{"compound": "amorphous In-Ga-Zn-O (In:Ga:Zn = 2:3:1)", "system": "O vacancy holding one H (charge 0; as H on metal; the missing O was bonded to 1 In, 1 Ga and 1 Zn; nearest metals Ga at 1.9 Å, Zn at 2.0 Å, In at 2.1 Å, In at 3.2 Å and In at 3.2 Å)", "method": "r2SCAN", "remark": "not checked against measurements; a learned potential made the glass; it may ionize in a larger cell; this form is never the stable one in HSE06", "standard deviation of the complete electron paramagnetic resonance line shape from hyperfine coupling to indium, gallium and hydrogen nuclei [mT]": 787.2, "standard deviation σ of the entire In, Ga and H hyperfine pattern in ESR after removing the nucleus with the largest contribution [mT]": 27.8, "normalized participation ratio of the spin density (~170-atom cell)": 0.027}
{"compound": "pyridine adsorbed on chlorinated α-Al2O3(0001), with 5.1 terminal Cl and 5.1 bridging OH per nm²", "system": "adsorbed as the whole molecule, 0.73 per square nanometre", "method": "ωB97M-V//r2SCAN+rVV10", "remark": "not checked against measurements; at best metastable, as a reacted form is lower in r2SCAN+rVV10", "adsorption energy, defined as E(adsorbate/surface) − E(surface) − E(free adsorbate) [eV]": -1.14}
{"compound": "W(CO)₆ on Si(100)-(2×1) with each dimer atom capped by a single F", "system": "adsorbed as the whole molecule, 0.85 per square nanometre", "method": "r2SCAN+rVV10", "surface distortion energy [eV]": 0.01, "deformation energy of the adsorbate [eV]": 0.04, "interaction term of the adsorption energy, with adsorbate and surface in their deformed geometries [eV]": -0.69, "nonlocal dispersion contribution to the adsorption energy [eV]": -0.42}
{"compound": "zincite (ZnO)", "system": "Pd_Zn, charge +1, spin 3/2, about C3v symmetry, nucleus: O with 3 Zn at 2.01 Å and 1 Pd at 2.06 Å, 2.06 Å from the atom with the most spin", "method": "DD-PBE0 on HSE06 geometries", "Fermi contact hyperfine coupling a_iso of ¹⁷O [MHz]": -23.7, "uniaxial hyperfine constant b of the oxygen-17 nucleus (A∥ = a + 2b) [MHz]": -11.6, "¹⁷O quadrupolar coupling constant CQ [MHz]": -3.57, "site spin magnetisation (Voronoi-cell integration) [electrons]": 0.282}
{"compound": "reaction Ru(MeCp)2* → Ru(cyclo[C(CH2)CHCHCHCH])(MeCp)* + H* on Ru(0001) precovered with 7.5 NH per nm²", "system": "supercell area of 1.59 nm²", "method": "optB88-vdW//rev-vdW-DF2", "remark": "the same calculation in rev-vdW-DF2 missed its lab check on clean surfaces' barriers; the layer has a lower arrangement that the search missed; it binds differently on the clean surface", "ETS(covered) − ETS(clean), both relative to the gas phase [eV]": 0.86}
{"compound": "bare anatase TiO₂ (001) slab", "system": "etch step *TiBr3 + HBr(g) → *TiBr3-Br + H (on 1 O), where Br is shared with Ti (HBr splitting its H-Br bond; once the site has reacted with 3 HBr), 1.28 nm² supercell", "method": "r2SCAN+rVV10", "remark": "not checked against measurements; a higher saddle may lie on the way; the product isn't quite the equation's; the saddle covers only a later part of the step; the saddle covers only part of the step; the surface is metastable, as it has a lower form", "reverse activation barrier relative to an intermediate [eV]": 1.00}
{"compound": "amorphous In-Ga-Zn-O (In:Ga:Zn = 1:4:1)", "system": "O atom (bonded to 3 Ga; 3.02 Å from the defect) at an O vacancy holding one H (charge -1; as H on metal; the missing O was bonded to 3 Ga; nearest metals Ga at 1.7 Å, Ga at 1.7 Å, Ga at 1.7 Å, Ga at 3.5 Å and Ga at 3.7 Å)", "method": "r2SCAN", "remark": "not checked against measurements; a learned potential made the glass; metals trap two of the electrons, and in HSE06 such forms are almost never as stable as charge +1; without the cell's charged background, about 0.2 eV higher per unit of positive charge; with the core hole its sign may differ", "O 1s binding energy shift without final-state effects, relative to the O average in the defect-free film [eV]": -0.52, "initial-state ΔBE(O 1s) vs. the same atom without the defect [eV]": -0.02}
{"compound": "fluorinated (1̄11) surface of monoclinic HfO₂ with 18.3 F atoms per nm²", "system": "C atom (bonded to N and 2 C; one of 2 alike) of intact adsorbed benzotriazole, adsorbed at a surface density of 0.76 × 10¹⁴ per cm²", "method": "r2SCAN on r2SCAN+rVV10 geometries", "remark": "the surface is metastable, as it has a lower form; a bond of the surface opens", "initial-state Bader charge of C (no core hole) [e]": 0.46, "final-state partial charge on C from Bader analysis, including the charge of the core hole [e]": -0.78, "core-hole-induced increase in the adsorbate's Bader electron count (overestimates CT)": 0.14, "spread of initial-state C 1s binding-energy shifts over like sites (maximum minus minimum) [eV]": 0.29}
{"compound": "Rh(CH₂CHCH₂)₃(g) + 3/2 CH₃OH(g) -> Rh(s) + 3 CH₃CHCH₂(g) + 3/2 HCHO(g)", "method": "rev-vdW-DF2", "remark": "this method missed its lab check, putting depositions too far uphill", "ΔE_rxn (electronic) [eV]": -0.20, "reaction Gibbs energy at 200 °C with all gaseous species at partial pressures of 1 bar [eV]": -2.13, "reaction Gibbs energy at 300 °C with all gaseous species at partial pressures of 1 bar [eV]": -2.49, "reaction Gibbs energy at 400 °C with all gaseous species at partial pressures of 1 bar [eV]": -2.85}
{"compound": "gaseous SeCl(NiPr2)", "system": "name: chloro(diisopropylamido)selenium", "method": "r2SCAN-D4//ωB97X-D3(BJ)", "remark": "not checked against measurements", "IP_vert [eV]": 8.15, "AEA to a weakly bound anionic complex of fragments [eV]": 1.84, "negative-ion vertical detachment energy (ion made up of loosely held fragments) [eV]": 3.71}
{"compound": "gaseous BH2Br", "system": "name: bromoborane", "method": "binary-encounter-Bethe (BEB) theory on Hartree-Fock orbitals with an ωB97M-V threshold", "remark": "this method missed its lab check", "maximum total electron-impact ionization cross section [Å²]": 6.57}
{"compound": "Zr_Pt in free-standing monolayer 1T-PtSe₂", "method": "HSE06", "remark": "a hybrid suits the metal reservoir poorly; a lower bound, as the guest's own compounds aren't counted; not checked against measurements", "Pt-rich formation energy for charge state q = 0, with zirconium supplied from its hcp metal [eV]": -2.56, "Se-rich formation energy for charge state q = 0, with zirconium supplied from its hcp metal [eV]": -4.11}
{"compound": "CCHCO* fragmentation step giving CHC* + CO* on an Ir(100) slab", "method": "harmonic transition-state theory on r2SCAN+rVV10//rev-vdW-DF2", "remark": "the same calculation in rev-vdW-DF2 missed its lab check on barriers", "log10 of the rate constant of the forward reaction in s⁻¹ at 200 °C": 11.3, "log10 of the rate constant of the forward reaction in s⁻¹ at 300 °C": 11.6, "log10 of the rate constant of the forward reaction in s⁻¹ at 400 °C": 11.9, "log10(k_rev/s⁻¹) at 300 °C, per site at unit coverages": -1.8}
{"compound": "surface reaction MoOF₄_ads → MoOF₃_ads + F_ads on Mo(110) with 10.7 × 10¹⁴ cm⁻² of preadsorbed Si", "system": "supercell area of 1.12 nm²", "method": "r2SCAN+rVV10//rev-vdW-DF2", "remark": "the same calculation in rev-vdW-DF2 missed its lab check on clean surfaces' barriers; it binds differently on the clean surface", "ETS(covered) − ETS(clean), both relative to the gas phase [eV]": 3.04}
{"compound": "amorphous oxide of Ga and Zn in the atomic ratio 5:1", "system": "O atom (bonded to 2 Ga and 1 Zn; 3.65 Å from the defect) at interstitial H (charge -1; as H on metal; nearest metals Zn at 1.7 Å, Ga at 1.7 Å, Ga at 2.6 Å, Ga at 2.6 Å and Ga at 3.3 Å)", "method": "HSE06 on r2SCAN geometries", "remark": "such values missed their lab check; a learned potential made the glass; usually not the lowest form at this charge", "electric quadrupole coupling constant C_Q of the O-17 nucleus [MHz]": 5.27}
{"compound": "α-quartz SiO₂", "space_group": "P3₂21", "system": "Bi_Si, charge 0, spin 1/2, about C1 symmetry, nucleus: O with 1 Si at 1.62 Å and 1 Bi at 2.07 Å, 3.94 Å from the atom with the most spin", "method": "DD-PBE0 on HSE06 geometries", "Fermi contact hyperfine coupling a_iso of ¹⁷O [MHz]": -98.9, "uniaxial hyperfine constant b of the oxygen-17 nucleus (A∥ = a + 2b) [MHz]": -44.5, "¹⁷O quadrupolar coupling constant CQ [MHz]": -6.04, "site spin magnetisation (Voronoi-cell integration) [electrons]": 0.250}
{"compound": "bare Pt(111)", "system": "reaction MoCl5 → MoCl4* + Cl* (dissociative adsorption), 1.07 nm² cell", "method": "r2SCAN+rVV10", "remark": "not checked against measurements; its electronic state is in doubt", "binding energy before reaction (negative if bound) [eV]": -3.28, "reaction energy ΔE, separated reactants → product [eV]": -3.42}
{"compound": "wurtzite AlN", "space_group": "P63mc", "system": "C on N's site next to S on N's site, charge +1, spin 1/2, about Cs symmetry, nucleus: N with 4 Al at 1.87 to 1.90 Å, 3.07 Å from the atom with the most spin, mean of 2 alike", "method": "PBEsol on HSE06 geometries", "¹⁴N isotropic hyperfine coupling constant [MHz]": 3.88, "nitrogen-14 anisotropic hyperfine parameter (A∥ − a)/2 [MHz]": 2.59, "¹⁴N NQCC [MHz]": -0.16, "site spin magnetisation (Voronoi-cell integration) [electrons]": 0.049}
{"compound": "the gas-phase protolysis Hf(CH3O)Cl3 + CH3OH → Hf(CH3O)2Cl2 + HCl", "method": "ωB97M-V//ωB97X-D3(BJ)", "remark": "this method missed its lab check on activation energies; the saddle lies below the separated products", "activation enthalpy ΔH‡ at 298 K for the singlet pathway from isolated reactants [kJ mol⁻¹]": 4.0}
{"compound": "the first transition state in the aqueous cleavage of the Sc-O bond of Sc(OH)2(H2O)-OSi(OH)3 (a cluster model of a silicate of Sc) by F⁻", "system": "3 further explicit waters, etchant at 1 mol/L, a path on which the metal first binds the new group; at this point: Sc-F forms", "method": "ωB97M-V/SMD//B3LYP-D4", "Sc–O(leaving group) Wiberg bond index": 0.55, "central Sc atomic charge (IAO) [e]": 1.36, "net atomic charge of the leaving O from IAO population analysis [e]": -1.01, "Wiberg index of the developing Sc···F bond": 0.08}
{"compound": "monoclinic ZrO2", "space_group": "P21/c", "system": "vanadium (V, which isn't a vacancy) on Zr's site, charge +2, spin 1/2, about C1 symmetry, nucleus: V with 6 O at 1.71 to 2.35 Å, part of the defect, 2.86 Å from the atom with the most spin", "method": "DD-PBE0 on HSE06 geometries", "remark": "not checked against measurements; a lower, rearranged state exists", "⁵¹V nuclear quadrupole coupling constant (NQCC) [MHz]": -4.32}
{"compound": "PtAl₂", "space_group": "Fm3̄m", "system": "Mg_Al", "method": "r2SCAN", "remark": "not checked against measurements", "defect formation energy of dissolved Mg, chemical potentials fixed by bulk Mg and bulk Al [eV]": 0.52}
{"compound": "gaseous HNSi", "system": "name: iminosilylene", "method": "G0W0@ωB97X-D3(BJ)//ωB97X-D3(BJ)", "binding energy of occupied level 1, counted from the highest, with levels of like energy grouped [eV]": 10.6, "binding energy of occupied level 2, counted from the highest, with levels of like energy grouped [eV]": 11.5, "binding energy of occupied level 3, counted from the highest, with levels of like energy grouped [eV]": 17.6}
{"compound": "cubic SrTiO₃", "space_group": "Pm3̄m", "system": "Pt_Sr", "method": "r2SCAN", "remark": "the spin is unsure; this charge state isn't settled", "local magnetic moment on the Pt atom in charge state +6, within its PAW sphere [μ_B]": 0.47, "local magnetic moment on the Pt atom in charge state +5, within its PAW sphere [μ_B]": 0.18, "local magnetic moment on the Pt atom in charge state +1, within its PAW sphere [μ_B]": 0.58}
{"compound": "gas-phase dissociative ionization e⁻ + MoO2(NEtMe) → MoO2 + NEtMe⁺ (rearranged) + 2 e⁻", "method": "CCSD(T)//ωB97X-D3(BJ)", "remark": "not checked against measurements; some of this molecule's thresholds have a large triples correction", "thermochemical threshold Eth(0 K) [eV]": 9.28}
{"compound": "gas-phase abstraction MoH2(EtCp)2 + CH3 → MoH(EtCp)2 + CH4", "method": "ωB97M-V//ωB97X-D3(BJ)", "remark": "this method missed its lab check on transition metals' reaction enthalpies", "heat of reaction ΔH at 298 K [kJ mol⁻¹]": -163.0, "Gibbs free energy of reaction at 100 °C and 1 bar [kJ mol⁻¹]": -160.4, "Gibbs free energy of reaction at 200 °C and 1 bar [kJ mol⁻¹]": -159.2, "Gibbs free energy of reaction at 300 °C and 1 bar [kJ mol⁻¹]": -157.8, "Gibbs free energy of reaction at 400 °C and 1 bar [kJ mol⁻¹]": -156.2}
{"compound": "amorphous In-Ga-Zn-O (In:Ga:Zn = 10:1:1)", "system": "O atom (bonded to 3 In; 3.40 Å from the defect) at an O vacancy (charge 0; the missing O was bonded to 4 In; nearest metals In at 1.7 Å, In at 2.0 Å, In at 2.5 Å, In at 2.9 Å and Zn at 3.7 Å)", "method": "HSE06 on r2SCAN geometries", "remark": "such values missed their lab check; a learned potential made the glass", "electric quadrupole coupling constant C_Q of the O-17 nucleus [MHz]": 4.38}
{"compound": "reaction Co(acac)2* → Co(acac)* + acac* on Si-terminated CoSi2(111) precovered with 2.7 acac per nm²", "system": "1.49 nm² cell, acac: acetylacetonate", "method": "rev-vdW-DF2", "remark": "this method missed its lab check on clean surfaces' barriers; the barrier may be far too high, as the path may not begin at the reactant's lowest pose; the layer rearranges into a higher form than its reference, and a lower one may exist; the search may have missed a lower arrangement of the layer; it binds differently on the clean surface", "ETS(covered) − ETS(clean), both relative to the gas phase [eV]": 2.10}
{"compound": "ordered Ga₀.₈₇₅Al₀.₁₂₅As", "space_group": "F4̄3m", "system": "Sb_Ga, ordered alloy, Wyckoff position 4a, coordinated by 4 As at an average distance of 2.46 Å, chemical potentials referenced to the elemental phases", "method": "r2SCAN with HSE06 band edges", "remark": "not checked against measurements", "defect formation enthalpy with the Fermi energy at midgap [eV]": 2.51, "favored charge state for the Fermi level at the gap center [e]": 1}
{"compound": "reaction CO* → C* + O* on Al/Cu-terminated η2-CuAl(001) (axes b < c < a)", "method": "r2SCAN+rVV10//rev-vdW-DF2", "remark": "not checked against measurements", "reaction energy at infinite separation of the adsorbed species [eV]": -0.69}
{"compound": "(0001)-oriented wurtzite Al₀.₆₇Sc₀.₃₃N sandwiched between bottom Pt(111) and top Au(111) in short circuit", "system": "8 cation planes thick, ordered alloy with zigzag chains of the rarer cation, fcc Pt and fcc Au strained to fit the film, abrupt single-domain model, at the top electrode", "method": "TASK on r2SCAN+rVV10 geometries", "remark": "the same calculation in r2SCAN+rVV10 missed its lab check; includes any change in the interface's bonding", "change in electron Schottky barrier height on polarization reversal (P away from minus toward the electrode) [eV]": 1.02}
{"compound": "Ti₂N", "space_group": "P4₂/mnm", "system": "Arᵢ migration", "method": "PBEsol on rescaled r2SCAN geometries", "remark": "not checked against measurements; in at least one functional the barrier is too small to resolve", "migration barrier for 3D diffusion without ZPE correction [eV]": 2.68, "3D diffusion barrier with r2SCAN zero-point correction [eV]": 2.66}